Simulation summary

With r2SCAN+rVV10 with HSE06 band edges, we obtain for the InP(110) (F4̄3m)/AlInAs₂(100) (P4̄m2) [zincblende (110)] heterointerface, fit 3 (remark: this method missed its lab check) a valence band offset of InP with respect to AlInAs₂ of -0.24 eV and a conduction band offset of InP with respect to AlInAs₂ of -0.26 eV.
Calculations on the TiPt₈/β-Ga₂O₃(001) interface with r2SCAN yield an interface energy E_int of 1.18 J m-2.
Calculations on P21/m TaSe3(10-1) on R3m GeTe(11-20) with r2SCAN+rVV10 (remark: this method failed a lab check: work of separation) yield a work of separation of 0.27 J m-2.
Calculations on SiO₂/4H-SiC(0001) interface with N on the C site (2D concentration of 1.74×10¹⁴ atoms per cm²) with r2SCAN (remark: a nearly equal site gives another shift; a lone dopant may differ; an idealized interface; this method failed its lab check) yield a ΔE_seg from 4H-SiC of -0.08 eV.
Calculations on chlorine at an interfacial interstitial position in the NiSi(212)/Si(001) contact (2D concentration of 1.69×10¹⁴ atoms per cm²) with r2SCAN (remark: another sort of site lies lower; the contact is strongly strained; an idealized interface; this method failed its lab check) yield an energy of segregation from the silicon interior to the interface of -2.16 eV, a bulk-to-interface segregation energy ΔE_seg (NiSi bulk reference) of -4.19 eV and a partitioning energy (bulk NiSi minus bulk Si) of 2.04 eV.
With r2SCAN+rVV10, we obtain for CuBr(100) (F4̄3m) with a Ga₂AsP(001) (P4̄m2) [zincblende (100)] overlayer, fit 2 a work of separation of 1.32 J m-2, a shortest interfacial contact distance of 2.19 angstrom and an interfacial dipole of 0.42 eV.
Calculations on a Ti₈C₅(0001) (R3̄m) contact to MoS₂(0001) (R3m) with r2SCAN+rVV10 with HSE06 band edges (remark: this method failed a lab check: a barrier's change between two metals on one substrate) yield a Φ_Bn of 0.53 eV and a Φ_Bp of 0.88 eV.
Calculations on Ba₄Ta₂O₉(101̄0) (P6₃/m) with an YP(100) (Fm3̄m) overlayer with r2SCAN+rVV10 yield a shortest interfacial contact distance of 2.25 angstrom and an interfacial dipole of 1.92 eV.
Calculations on BaAl₂O₄(0001) (P6₃22) with a SrAgP(0001) (P6₃/mmc) overlayer with r2SCAN+rVV10 yield a work of separation of 1.57 J m-2, a shortest interfacial contact distance of 2.33 angstrom and an interfacial dipole of -1.60 eV.
Calculations on the CrN(100) (Fm3̄m)/LiAlSi(100) (F4̄3m) heterointerface with r2SCAN+rVV10 with HSE06 band edges yield a valence band offset of CrN with respect to LiAlSi of -1.13 eV and a conduction band offset of CrN with respect to LiAlSi of 0.03 eV.
With r2SCAN+rVV10, we obtain for TaN(112̄0) (P6̄m2) with a Ti₃Ge(101) (I4̄) overlayer a work of separation of 4.60 J m-2, a shortest interfacial contact distance of 1.93 angstrom and a work function of Ti₃Ge minus that of TaN of -0.66 eV.
Calculations on Au(001) in contact with calcite-type MgCO₃(101̄4) with r2SCAN+rVV10 (remark: this method failed a lab check: a work of adhesion's change between two substrates) yield a work of separation of 0.47 J m-2, a min(W_sep, 2γ_metal) of 0.47 J m-2 and an equilibrium wetting angle θ_eq of 132 deg.